Calculated properties

| Crystal | Symmetry | System | Theory | Remark | Result |
|---|---|---|---|---|---|
| α-cristobalite SiO2(101) with 4.9 single silanols per nm² | - | C atom (in C6H13O3V; bonded to O and 2 C) of the adsorbed product of the step O-VO(OiPr)2* + H → O-VO(OiPr)(OCMe2)* + H2 (earlier: VO(OiPr)3 binds at O-H and loses OiPr as iPrOH), coverage 0.61 per nm² | r2SCAN on r2SCAN+rVV10 geometries | the product may have lower forms; less sure, as electrons probably drifted into a level that the hole pulls down | Bader charge of C (with the core hole, counting its charge) -0.17 e; local spin moment of C (with the core hole) 0.39 μB; adsorbate's gain of Bader electrons with the core hole (which overstates the charge transfer) 0.25 |
| bare Mo(110) surface | - | C atom (in C10H9Ni; bonded to H and 2 C, and to 2 Mo of the surface) of reacted NiCp2 (split into C10H9Ni (on Mo) and H (on Mo)), adsorbed at a surface density of 0.89 × 10¹⁴ per cm² | r2SCAN on r2SCAN+rVV10 geometries | other products may be lower | Bader charge of C (ground state) -0.40 e; Bader charge of C (with the core hole, counting its charge) -1.24 e; adsorbate's gain of Bader electrons with the core hole (which overstates the charge transfer) 0.86 |
| 4H-SiC | P63mc | Cl on C's site next to Mg on Si's site, 4H polytype, charge -1, on the C site with 4 Si at 1.88 to 1.90 Å and the Si site with 4 C at 1.88 to 1.89 Å | r²SCAN | - | Bader charge of C (mean over 3 atoms 2.5 Å from the defect's centre) -2.76 e; Bader charge of Si (mean over 2 atoms 2.8 Å from the defect's centre) 2.71 e; Bader charge of Si (one atom 3.1 Å from the defect's centre) 1.89 e; Bader charge of Si (mean over 2 atoms 3.2 Å from the defect's centre) 2.76 e; Bader charge of C (mean over 2 atoms 3.8 Å from the defect's centre) -2.74 e; Bader charge of Si (mean over 3 atoms 3.8 Å from the defect's centre) 2.74 e |
| pristine p(2×2)-reconstructed Ge(100) with buckled dimers | - | C atom (bonded to 2 O and C, and to Ge of the surface) of intact adsorbed CF3COOH, adsorbed at a surface density of 0.78 × 10¹⁴ per cm² | r2SCAN on r2SCAN+rVV10 geometries | - | Bader charge of C (ground state) 0.95 e; Bader charge of C (with the core hole, counting its charge) 0.00 e; adsorbate's gain of Bader electrons with the core hole (which overstates the charge transfer) 0.58 |
| hydroxylated monoclinic HfO2(001), with 7.6 bridging OH per nm² | - | C atom (bonded to H and 2 C; one of 3 alike) of intact adsorbed HfCp(NMe2)3, coverage 0.95 per nm² | r2SCAN on r2SCAN+rVV10 geometries | partly dissociated, with a bond stretched by over 18%; at best metastable, as a reacted form is lower | Bader charge of C (ground state) -0.13 e; Bader charge of C (with the core hole, counting its charge) -1.24 e; adsorbate's gain of Bader electrons with the core hole (which overstates the charge transfer) 0.14; range of the initial-state C 1s shifts over the like atoms (highest less lowest) 0.18 eV |
| bare Co(0001) surface | - | C atom (bonded to H, O and C, and to Co of the surface) of intact adsorbed butanal, adsorbed at a surface density of 1.19 × 10¹⁴ per cm² | r2SCAN on r2SCAN+rVV10 geometries | - | Bader charge of C (ground state) 0.38 e; Bader charge of C (with the core hole, counting its charge) -0.56 e; adsorbate's gain of Bader electrons with the core hole (which overstates the charge transfer) 0.92 |
| Si0.5Ge0.5(100)-(2×1) slab whose dimer atoms each carry one H | - | C atom (in C2H6In; bonded to 3 H and In; one of 2 alike) of the adsorbed product of the step Si-H* + InMe3 → Si-InMe2* + CH4, adsorbed at a surface density of 0.82 × 10¹⁴ per cm² | r2SCAN on r2SCAN+rVV10 geometries | one random arrangement of the alloy; the product may have lower forms | Bader charge of C (ground state) -0.43 e; Bader charge of C (with the core hole, counting its charge) -1.18 e; adsorbate's gain of Bader electrons with the core hole (which overstates the charge transfer) 0.31 |
| (0001) face of hexagonal-phase La2O3 after hydroxylation, with OH at an areal density of 10.0 nm⁻² | - | C atom (in C9H24N3Zr; bonded to 3 H and N; one of 3 alike) of the adsorbed product of the step O-H* + Zr(NEtMe)4 → O-Zr(NEtMe)3* + HNEtMe, adsorbed at a surface density of 0.83 × 10¹⁴ per cm² | r2SCAN on r2SCAN+rVV10 geometries | one of several forms of this termination; the surface is metastable, as it has a lower form; the product may have lower forms; a little less sure, as it converged slowly | Bader charge of C (with the core hole, counting its charge) -0.75 e; adsorbate's gain of Bader electrons with the core hole (which overstates the charge transfer) 0.12 |
| OH-terminated m-ZrO2(001) (7.5 bridging OH nm⁻²) | - | C atom (in C12H29N3Ta; bonded to 3 H and C; one of 7 alike) of the adsorbed product of the step O-H* + Ta(NtBu)(NEt2)3 → O-Ta(NtBu)(NEt2)2* + HNEt2, adsorbed at a surface density of 0.93 × 10¹⁴ per cm² | r2SCAN on r2SCAN+rVV10 geometries | the product may have lower forms | Bader charge of C (ground state) -0.04 e; Bader charge of C (with the core hole, counting its charge) -1.11 e; adsorbate's gain of Bader electrons with the core hole (which overstates the charge transfer) 0.15; range of the initial-state C 1s shifts over the like atoms (highest less lowest) 0.54 eV |
| TiO2(110) (rutile, clean surface) | - | C atom (in CHO2; bonded to H and 2 O) of reacted HCOOH (split into CHO2 (on Ti) and H (on O)), adsorbed at a surface density of 0.87 × 10¹⁴ per cm² | r2SCAN on r2SCAN+rVV10 geometries | other products may be lower; less sure, as electrons probably drifted into a level that the hole pulls down | Bader charge of C (with the core hole, counting its charge) 0.50 e; adsorbate's gain of Bader electrons with the core hole (which overstates the charge transfer) 0.36 |